First-principles data

formula  space group  system  functional  remark  V/N [Å3/atom]
tetragonal Sc2MnAuC  P4/mmm  at p = 4 GPa  HSE06 hybrid DFT  not the ground state  15.9
Ca2RhCuGa  Imm2  -  DFT-LDA  -  19.2
orthorhombic Sr2Ca2AsS2Cl  Imm2  -  PET-MAD-S 1.6 (machine-learned potential)  -  26.7
Ti3Zn6SiGe2  C2/m  -  r2SCAN meta-GGA  -  14.5
trigonal CsKPdC2  P3m1  -  HSE06 hybrid DFT  -  27.4
cubic ScZrAl4  F-43m  -  LAK  -  18.0
SiSn  P-6m2  -  GFN1-xTB (tight binding)  -  27.3
HfTiSnPtSe8  P2/m  -  rVV10  -  24.5